compound & system & method & remark & result \\
\hline
amorphous Ta2O5 (4.7 OH/nm²) after O-H* + RuCp2 → O-Ru(C5H5)* + CpH & reaction Ru(C5H5)* + H2 → RuH(C5H5)* + H* (with that H on an atom that held the fragment), lateral cell area 1.27 nm², under 10 Pa of gas & transition-state theory on ωB97M-V//r2SCAN+rVV10 & not checked against measurements; one patch of a glass that a learned potential made; the slab has a lower form & log10 of the rate constant of the reverse reaction in s⁻¹ at 250 °C 6.3 \\
bare Ru(0001) surface & reaction Hf(MeCp)2Me2 → C14H19Hf* + H* (by C-H scission; Hf(MeCp)2Me2 = dimethylbis(methylcyclopentadienyl)hafnium), lateral cell area 1.57 nm², under 10 Pa of gas & transition-state theory on rev-vdW-DF2//r2SCAN+rVV10 & this method missed its lab check on sticking probabilities; a higher saddle may lie on the way; a lower path may exist; with estimated vibrations & log10 of the rate constant of the reverse reaction in s⁻¹ at 250 °C 8.1; log10 of the reactive uptake coefficient at 250 °C 0.0 \\
bare Mo(110) & reaction [C6H12BO2]* + MoCl5 → Cl* + [C6H12BO2]MoCl4* at a full inhibitor layer of pinacolborane (bound by HBpin → BC6H12O2* + ½ H2; 2.6 per nm²), 1.54 nm² cell, gas at 10 Pa & transition-state theory on r2SCAN+rVV10 & not checked against measurements; each molecule is taken to wait as the bound ion; from a constrained structure, not a true saddle; the top is only an upper limit; the top may be a constrained point on the way into the layer; with estimated vibrations & log10 of the rate constant of the reverse reaction in s⁻¹ at 400 °C 0.2; log10 of the reactive uptake coefficient at 400 °C 0.0 \\
(2×1)-reconstructed Si(100) with each dimer capped by one OH and one H (OH groups all on the same side of the row) & reaction O-H* + MoCl5 → O-MoCl4* + HCl, lateral cell area 1.18 nm², under 10 Pa of gas & transition-state theory on HSE06-D3(BJ)//r2SCAN+rVV10 & r2SCAN+rVV10 missed its lab check on sticking probabilities; a lower, reacted state exists; other bonds change too & log10 of the rate constant of the reverse reaction in s⁻¹ at 250 °C 11.2; log10 of the reactive uptake coefficient at 250 °C 0.0 \\
clean TiN(100) & reaction C5H9O2* → C5H9O* + O* at a full inhibitor layer of pivalic acid (bound by tBuCOOH → C5H9O2* + ½ H2; 3.9 per nm²), surface cell area 1.78 nm² & transition-state theory on rev-vdW-DF2//r2SCAN+rVV10 & r2SCAN+rVV10 missed its lab check on layers' densities and losses; the products may lie far above their lowest places; with estimated vibrations & log10 of the rate constant of the reverse reaction in s⁻¹ at 250 °C 12.1 \\
amorphous HfO2 with 6.7 OH/nm² & reaction O-H* + HfCp(NMe2)3 → O-Hf(C5H5)(NMe2)2* + HNMe2 (HfCp(NMe2)3 = (cyclopentadienyl)tris(dimethylamido)hafnium) at a full inhibitor layer of acetic acid (bound by AcOH + OH* → C2H3O2* + H2O; 6.7 per nm²), less one molecule per cell,, lateral cell area 1.19 nm², under 10 Pa of gas & transition-state theory on rev-vdW-DF2//r2SCAN+rVV10 & not checked against measurements; a surface atom is drawn up, over an unknown barrier; from a constrained structure, not a true saddle; one patch of a glass that a learned potential made; other bonds change too; the inhibitors move aside, over an unknown barrier; the top may be a constrained point on the way into the layer; with estimated vibrations & log10 of the rate constant of the reverse reaction in s⁻¹ at 250 °C -4.0 \\
Si0.5Ge0.5(100)(2×1) at 1 ML H coverage (one H on each dimer atom) & reaction Ge-H* + MoOCl4 → Ge-MoOCl3* + HCl, lateral cell area 1.22 nm², under 10 Pa of gas & transition-state theory on r2SCAN+rVV10 & this method missed its lab check on sticking probabilities; one random arrangement of the alloy; with estimated vibrations & log10 of the rate constant of the reverse reaction in s⁻¹ at 250 °C 6.1; log10 of the reactive uptake coefficient at 250 °C -4.7 \\
non-crystalline Si3N4 with 4.3 surface NH2 and 4.3 surface NH per square nanometer & reaction APTES → SiC9H23NO3* (in which the surface's N-Si bond parts; APTES = (3-aminopropyl)triethoxysilane), lateral cell area 1.16 nm², under 10 Pa of gas & transition-state theory on ωB97M-V//r2SCAN+rVV10 & r2SCAN+rVV10 missed its lab check on sticking probabilities; its edge-sharing tetrahedra may be unusually reactive; one patch of a glass that a learned potential made; other bonds change too; the slab has a lower form & log10 of the rate constant of the reverse reaction in s⁻¹ at 250 °C -2.4 \\
bare Cu(111) surface & reaction C6H9* + H2 → BuCCH + H* at a full inhibitor layer of 1-hexyne (bound by BuCCH → C6H9* + ½ H2; 6.1 per nm²), lateral cell area 1.48 nm², under 10 Pa of gas & transition-state theory on r2SCAN+rVV10 & this method missed its lab check on layers' densities and losses; a higher saddle may lie on the way; a lower path may exist & log10 of the rate constant of the reverse reaction in s⁻¹ at 250 °C -0.2; log10 of the reactive uptake coefficient at 250 °C -14.3 \\
clean NiAl(110) & reaction C4H9S* → C4H9* + S* at a full inhibitor layer of butanethiol (bound by BuSH → C4H9S* + ½ H2; 6.5 per nm²), surface cell area 0.92 nm² & transition-state theory on rev-vdW-DF2//r2SCAN+rVV10 & r2SCAN+rVV10 missed its lab check on layers' densities and losses; the products may lie far above their lowest places; with estimated vibrations & log10 of the rate constant of the reverse reaction in s⁻¹ at 250 °C 9.6 \\
distorted bare cubic TaN(100) surface & reaction MoCl5 → MoCl4* + Cl* at a full inhibitor layer of pyridine (bound by pyridine → C5H4N* + ½ H2; 5.2 per nm²), lateral cell area 1.54 nm², under 10 Pa of gas & transition-state theory on rev-vdW-DF2//r2SCAN+rVV10 & not checked against measurements; a product has no bond to the surface, and might desorb; each molecule is taken to wait as the bound ion; from a constrained structure, not a true saddle; its electronic state is in doubt; the ideal slab's distortion is peculiar to this cell; the reference layer relaxed to a lower form; with estimated vibrations & log10 of the rate constant of the reverse reaction in s⁻¹ at 400 °C 12.3 \\
bare Rh(111) surface & reaction Ru(EtCp)2 → C14H17Ru* + H* (by C-H scission; Ru(EtCp)2 = bis(ethylcyclopentadienyl)ruthenium) at a full inhibitor layer of (dimethylamino)trimethylsilane (bound by SiMe3(NMe2) → SiC5H14N* + ½ H2; 2.0 per nm²), lateral cell area 0.99 nm², under 10 Pa of gas & transition-state theory on optB88-vdW//r2SCAN+rVV10 & not checked against measurements; its electronic state is in doubt; r2SCAN+rVV10's magnetism here may be an artefact; with estimated vibrations & log10 of the rate constant of the reverse reaction in s⁻¹ at 250 °C 6.5; log10 of the reactive uptake coefficient at 250 °C -3.3 \\